DFT results

| crystal | symmetry | method | result |
|---|---|---|---|
| Sn13O10F6 | C2/c | r²SCAN | fluorine 2p occupation number per atom 5.6; centre of gravity of the occupied F 2p states with respect to the top of the valence band -4.23 eV |
| tetragonal Y₄ScAl₅ | P4/mmm | r²SCAN | yttrium 4d occupation number per atom 2.2; normalized first moment of the occupied Y 4d projected density of states about EF -2.15 eV; scandium 3d occupation number per atom 1.9; normalized first moment of the occupied Sc 3d projected density of states about EF -1.91 eV; aluminum 3p occupation number per atom 2.2; normalized first moment of the occupied Al 3p projected density of states about EF -2.38 eV |
| cubic MgZn₄Sn | F4̄3m | r²SCAN | zinc 3d occupation number per atom 10; normalized first moment of the occupied Zn 3d projected density of states about EF -7.99 eV; tin 5s occupation number per atom 1.9; normalized first moment of the occupied Sn 5s projected density of states about EF -7.42 eV; tin 5p occupation number per atom 3.6; normalized first moment of the occupied Sn 5p projected density of states about EF -3.90 eV |
| trigonal RbPbMn₂Cl₈ | P3̄ | r2SCAN+U+rVV10 | rubidium 4p occupation number per atom 6.0; centre of gravity of the occupied Rb 4p states with respect to the top of the valence band -9.25 eV; lead 6s occupation number per atom 1.8; centre of gravity of the occupied Pb 6s states with respect to the top of the valence band -6.50 eV; lead 6p occupation number per atom 1.4; manganese 3d occupation number per atom 5.2 |
| tetragonal Cu₂MgAlSe₄ | I4̄2m | r²SCAN | copper 3d occupation number per atom 9.7; normalized first moment of the occupied Cu 3d projected density of states about EF -1.88 eV; aluminum 3p occupation number per atom 1.7; selenium 4p occupation number per atom 4.9; normalized first moment of the occupied Se 4p projected density of states about EF -2.99 eV |
| tetragonal YBi₂O₄Te | P4/mmm | r²SCAN | yttrium 4d occupation number per atom 1.1; normalized first moment of the occupied Y 4d projected density of states about EF -3.93 eV; bismuth 6s occupation number per atom 1.7; normalized first moment of the occupied Bi 6s projected density of states about EF -9.21 eV; bismuth 6p occupation number per atom 1.5; normalized first moment of the occupied Bi 6p projected density of states about EF -4.26 eV |
| monoclinic Gd₁₁Y₅O₂₄ | C2 | r²SCAN | oxygen 2p occupation number per atom 4.9; centre of gravity of the occupied O 2p states with respect to the top of the valence band -1.51 eV |
| Li2Tl(CO3)(PO4) | P21/m | r²SCAN | phosphorus 3p occupation number per atom 1.1; centre of gravity of the occupied P 3p states with respect to the top of the valence band -5.22 eV; oxygen 2p occupation number per atom 4.9; centre of gravity of the occupied O 2p states with respect to the top of the valence band -3.09 eV |
| tetragonal BaYAu | P4/nmm | r²SCAN | barium 5p occupation number per atom 6.0; normalized first moment of the occupied Ba 5p projected density of states about EF -14.25 eV; yttrium 4d occupation number per atom 2.3; normalized first moment of the occupied Y 4d projected density of states about EF -1.68 eV; gold 5d occupation number per atom 9.6; normalized first moment of the occupied Au 5d projected density of states about EF -4.96 eV |
| monoclinic Rb₂RaO₂ | P2₁/c | r2SCAN+rVV10 | rubidium 4p occupation number per atom 6.0; centre of gravity of the occupied Rb 4p states with respect to the top of the valence band -11.04 eV; oxygen 2p occupation number per atom 5.4; centre of gravity of the occupied O 2p states with respect to the top of the valence band -0.82 eV |
| orthorhombic LaMn₂GeN | Cmcm | r²SCAN | lanthanum 5d occupation number per atom 1.8; centre of gravity of the occupied La 5d states with respect to the top of the valence band -3.09 eV; lanthanum 4f occupation number per atom 0.2; centre of gravity of the occupied La 4f states with respect to the top of the valence band -2.14 eV; manganese 3d occupation number per atom 5.5; centre of gravity of the occupied Mn 3d states with respect to the top of the valence band -3.16 eV |
| Zr7Co2Pd2 | Imm2 | r²SCAN | zirconium 4d occupation number per atom 3.0; normalized first moment of the occupied Zr 4d projected density of states about EF -1.84 eV; cobalt 3d occupation number per atom 7.9; normalized first moment of the occupied Co 3d projected density of states about EF -2.10 eV; palladium 4d occupation number per atom 9.2; normalized first moment of the occupied Pd 4d projected density of states about EF -3.87 eV |
| Sn6GeF16 | C2/c | r2SCAN+rVV10 | germanium 4p occupation number per atom 0.7; centre of gravity of the occupied Ge 4p states with respect to the top of the valence band -6.23 eV; fluorine 2p occupation number per atom 5.6; centre of gravity of the occupied F 2p states with respect to the top of the valence band -4.16 eV |
| ilmenite-type MnSnO3 | R-3 | r2SCAN+U | oxygen 2p occupation number per atom 5.1; centre of gravity of the occupied O 2p states with respect to the top of the valence band -3.47 eV |
| tetragonal AcRuSiH | P4/nmm | r²SCAN | silicon 3p occupation number per atom 2.7; normalized first moment of the occupied Si 3p projected density of states about EF -3.14 eV; hydrogen 1s occupation number per atom 1.1; normalized first moment of the occupied H 1s projected density of states about EF -4.17 eV |
| rhombohedral RbIrTe₂ | R3̄m | r2SCAN+rVV10 | tellurium 5p occupation number per atom 4.4; centre of gravity of the occupied Te 5p states with respect to the top of the valence band -3.08 eV |
| trigonal RhGeSbO₆ | P3̄1c | r²SCAN | antimony 5s occupation number per atom 0.7; centre of gravity of the occupied Sb 5s states with respect to the top of the valence band -9.41 eV; antimony 5p occupation number per atom 1.0; centre of gravity of the occupied Sb 5p states with respect to the top of the valence band -6.07 eV; oxygen 2p occupation number per atom 5.0; centre of gravity of the occupied O 2p states with respect to the top of the valence band -4.22 eV |
| monoclinic Au₅Sn₆ | C2/m | r²SCAN | gold 5d occupation number per atom 9.6; normalized first moment of the occupied Au 5d projected density of states about EF -5.06 eV; tin 5s occupation number per atom 1.7; normalized first moment of the occupied Sn 5s projected density of states about EF -6.95 eV; tin 5p occupation number per atom 2.5; normalized first moment of the occupied Sn 5p projected density of states about EF -3.33 eV |
| Mg5Zr | C2/m | r²SCAN | zirconium 4d occupation number per atom 3.8; normalized first moment of the occupied Zr 4d projected density of states about EF -1.15 eV |
| monoclinic Mn₃In₂F₈ | C2/m | r2SCAN+U+rVV10 | manganese 3d occupation number per atom 5.1; centre of gravity of the occupied Mn 3d states with respect to the top of the valence band -2.32 eV; indium 5s occupation number per atom 1.8; centre of gravity of the occupied In 5s states with respect to the top of the valence band -1.50 eV; indium 5p occupation number per atom 0.5; centre of gravity of the occupied In 5p states with respect to the top of the valence band -3.30 eV |
| hexagonal NpZn₃P₃ | P6₃/mmc | r²SCAN | neptunium 6d occupation number per atom 2.4; neptunium 5f occupation number per atom 4.2; normalized first moment of the occupied Np 5f projected density of states about EF -1.28 eV; zinc 3d occupation number per atom 10; normalized first moment of the occupied Zn 3d projected density of states about EF -7.86 eV; phosphorus 3p occupation number per atom 4.3 |
| V5Cr5P6 | Amm2 | r²SCAN | vanadium 3d occupation number per atom 4.1; normalized first moment of the occupied V 3d projected density of states about EF -2.15 eV; chromium 3d occupation number per atom 5.4; normalized first moment of the occupied Cr 3d projected density of states about EF -2.57 eV; phosphorus 3p occupation number per atom 3.6; normalized first moment of the occupied P 3p projected density of states about EF -5.46 eV |
| orthorhombic Dy₂Ru₃Ga₉ | Cmcm | r²SCAN | dysprosium 5d occupation number per atom 2.2; normalized first moment of the occupied Dy 5d projected density of states about EF -2.68 eV; ruthenium 4d occupation number per atom 7.5; normalized first moment of the occupied Ru 4d projected density of states about EF -2.16 eV; gallium 4s occupation number per atom 1.0; normalized first moment of the occupied Ga 4s projected density of states about EF -6.70 eV |
| cubic MgHg₃S₄ | P4̄3m | r2SCAN+rVV10 | mercury 5d occupation number per atom 10; centre of gravity of the occupied Hg 5d states with respect to the top of the valence band -6.19 eV; sulfur 3p occupation number per atom 5.1; centre of gravity of the occupied S 3p states with respect to the top of the valence band -2.35 eV |
| triclinic C₁₈H₂₂Cl₄N₆O₄Pt | P1̄ | r2SCAN+rVV10 | nitrogen 2p occupation number per atom 3.2; centre of gravity of the occupied N 2p states with respect to the top of the valence band -5.79 eV; hydrogen 1s occupation number per atom 0.7; centre of gravity of the occupied H 1s states with respect to the top of the valence band -5.47 eV; chlorine 3p occupation number per atom 5.4; centre of gravity of the occupied Cl 3p states with respect to the top of the valence band -1.82 eV |
| monoclinic Ni₃ZnB₂ | C2/m | r²SCAN | nickel 3d occupation number per atom 8.8; normalized first moment of the occupied Ni 3d projected density of states about EF -2.59 eV; zinc 3d occupation number per atom 10; normalized first moment of the occupied Zn 3d projected density of states about EF -7.65 eV; boron 2p occupation number per atom 2.8; normalized first moment of the occupied B 2p projected density of states about EF -5.61 eV |
| Cs3As2 | C2/c | r2SCAN+rVV10 | cesium 5p occupation number per atom 5.9; normalized first moment of the occupied Cs 5p projected density of states about EF -10.00 eV; arsenic 4s occupation number per atom 1.7; normalized first moment of the occupied As 4s projected density of states about EF -10.01 eV; arsenic 4p occupation number per atom 4.2; normalized first moment of the occupied As 4p projected density of states about EF -1.82 eV |
| monoclinic SrCa₂RhO₆ | P2₁/c | r²SCAN | rhodium 4d occupation number per atom 6.4; centre of gravity of the occupied Rh 4d states with respect to the top of the valence band -4.71 eV; oxygen 2p occupation number per atom 5.1; centre of gravity of the occupied O 2p states with respect to the top of the valence band -1.84 eV |
| Y6Ni2Cu | Immm | r²SCAN | yttrium 4d occupation number per atom 2.1; normalized first moment of the occupied Y 4d projected density of states about EF -1.46 eV; nickel 3d occupation number per atom 8.9; normalized first moment of the occupied Ni 3d projected density of states about EF -2.08 eV; copper 3d occupation number per atom 9.7; normalized first moment of the occupied Cu 3d projected density of states about EF -2.92 eV |
| hexagonal La₂Pd₂GeAs | P6̄m2 | r²SCAN | lanthanum 5d occupation number per atom 1.9; normalized first moment of the occupied La 5d projected density of states about EF -2.36 eV; lanthanum 4f occupation number per atom 0.2; normalized first moment of the occupied La 4f projected density of states about EF -1.56 eV; palladium 4d occupation number per atom 9.2; normalized first moment of the occupied Pd 4d projected density of states about EF -3.10 eV |
| Ca2ScSbO6 | C2/m | r²SCAN | scandium 3d occupation number per atom 1.2; centre of gravity of the occupied Sc 3d states with respect to the top of the valence band -2.46 eV; antimony 5s occupation number per atom 0.6; centre of gravity of the occupied Sb 5s states with respect to the top of the valence band -7.31 eV; antimony 5p occupation number per atom 1.1; centre of gravity of the occupied Sb 5p states with respect to the top of the valence band -4.18 eV |
| tetragonal YNpAs₂ | P4/mmm | r²SCAN | arsenic 4p occupation number per atom 3.8; normalized first moment of the occupied As 4p projected density of states about EF -2.42 eV |